Computed values

compound, case, theory, remark, binding energy per atom against isolated adatoms (positive if bound) [eV], energy to detach one atom as an isolated adatom [eV], energy per atom relative to the bulk metal [eV], binding energy per atom against free atoms (positive if bound) [eV], energy to split into adsorbed clusters of 2 and 2 atoms [eV]
"a 4-atom Mo cluster on TiN(111), with a full layer of O in the places of the next N, and H on one O in three", "lowest form found, unreacted with the surface", RPBE, the same calculation in r2SCAN+rVV10 missed its lab check; rests on an intact structure that is metastable against reacting with the surface; an idealized termination, 1.60, 2.37, 2.89, 2.76, 2.23